Computed values

We ran PBE+U on orthorhombic SrEu2Rh8B6 (Fmmm) and found that its a-axis lattice constant is 5.595 angstrom, its lattice parameter b is 10.01 angstrom and its c is 17.13 angstrom.
When unstrained PbTiO3 (tetragonal, P4mm) is measured, the highest zone-centre phonon is 794 cm⁻¹ (single crystal, A1(LO3) mode, Raman). We ran PBE on tetragonal lead(II) titanate (uniaxial strain ε = -3% along [100]) (remark: without LO-TO splitting) and found that its highest-frequency Γ mode without LO–TO splitting is 756 cm-1.
We ran PBEsol+D3(BJ) on hexagonal Sr3Hg3As2P (P-6) and found that its density of states within about 0.2 eV of the Fermi energy is 0.384 states/eV per atom.
When monoclinic ordered Sn0.2Ge0.4Si0.4 (Cm) is calculated with PBEsol, the calculated VBM–CBM gap is 0.20 eV.
When In2BAlN4 (I-4) (+2% biaxial strain in the (001) plane, other dimensions held) is calculated with PBEsol, the mean NN distance is 1.807 angstrom, the shortest In nearest-neighbour distance is 2.174 angstrom and the distance from indium to the furthest atom in its first coordination sphere is 2.229 angstrom.
When CSnO4 (C2) is calculated with HSE06, the calculated minimum direct energy gap is 3.361 eV.
When ScPb2TaO6 (Pmm2) (+2% biaxial strain in the (001) plane) is calculated with HSE03, the calculated VBM–CBM gap is 3.47 eV.
When SiGeO4 (P1) (at 2 GPa) is calculated with PBE0@PBE, the calculated VBM–CBM gap is 7.08 eV.